Simulation summary

Crystal; Space group; Case; Method; γ_surf [J/m2]
TmTiGe; P4/nmm; (001) slab; r²SCAN; 0.9